First-principles data

ωB97M-V/SMD//B3LYP-D4 with no outer waters run on aqueous [Rh(C3H4N2)(OH)(H2O)4]²⁺, octahedral, singlet, ligand bound by 1 ring N, protonated at ring N; ligand, in any protonation state: imidazole finished: IAO charge on Rh = 1.34 e, intrinsic atomic orbital charge on the imidazole ligand = 0.36 e, average intrinsic atomic orbital (IAO) charge per coordinated water molecule = 0.20 e, hydroxide ligand IAO charge = -0.52 e, highest IAO charge on any H atom = 0.449 e